Compound & Space group & Functional & r2SCAN electron mean free path at 300 K [nm] \\
\hline
ScHf & Pmma & phonons alone in r²SCAN, at 300 K & 2.5 \\
La$_5$B$_2$N$_6$ & C2/m & phonons alone in r²SCAN, at 300 K & 11.8 \\
Hf$_3$GeN & Cmcm & phonons alone in r²SCAN, at 300 K & 5.6 \\
Hf3TiN4 & R-3m & phonons alone in r²SCAN, at 300 K & 3.9 \\
Zr3IrN & Cmcm & phonons alone in r²SCAN, at 300 K & 4.4 \\
La$_2$Ag$_3$Zn & Cm & phonons alone in r²SCAN, at 300 K & 3.4 \\
La$_3$Bi$_2$Te & C2/m & phonons alone in r²SCAN, at 300 K & 10.9 \\
Tb$_2$PdSb$_4$ & P$\bar{4}$m2 & phonons alone in r²SCAN, at 300 K & 5.8 \\
Hf2CN & R-3m & phonons alone in r²SCAN, at 300 K & 9.9 \\
Al$_5$Si & P4/mmm & phonons alone in r²SCAN, at 300 K & 13.7 \\
ThSbSe & P4/nmm & phonons alone in r²SCAN, at 300 K & 8.9 \\
Zr$_2$AlSi & Amm2 & phonons alone in r²SCAN, at 300 K & 8.2 \\
SrCu4P3 & P4/mmm & phonons alone in r²SCAN, at 300 K & 9.6 \\
orthorhombic Y$_3$Ge$_5$ & - & phonons alone in r²SCAN, at 300 K & 3.1 \\
C15 ScAl2 & Fd-3m & phonons alone in r²SCAN, at 300 K & 9.5 \\
ScPd2In2 & P-3m1 & phonons alone in r²SCAN, at 300 K & 17.5 \\
TiVC$_2$ & C2/m & phonons alone in r²SCAN, at 300 K & 3.7 \\
HfZr$_5$N$_4$ & C2/m & phonons alone in r²SCAN, at 300 K & 3.4 \\
Ag3Hg & P63/mmc & phonons alone in r²SCAN, at 300 K & 20.9 \\
ScPtCu$_2$ & I4/mmm & phonons alone in r²SCAN, at 300 K & 13.7 \\
HfIrCu & Pnma & phonons alone in r²SCAN, at 300 K & 4.8 \\
Ru$_3$GaGe$_2$ & P4/mmm & phonons alone in r²SCAN, at 300 K & 17.4 \\
TbNiIn$_2$ & Cmcm & phonons alone in r²SCAN, at 300 K & 8.4 \\
Dy$_4$S$_3$ & R$\bar{3}$m & phonons alone in r²SCAN, at 300 K & 6.7 \\